Computed values

| Crystal | Case | Theory | Remark | Ni solute magnetic moment [μB] |
|---|---|---|---|---|
| Ni at the Σ9 symmetric tilt GB in fcc Rh with boundary plane (221) and tilt axis [1-10] | sitting substitutionally on Rh positions, solute excess counted as 1.15 solute atoms per nm² | DFT (LDA) | the functionals differ on the solute's moment | 0.00 |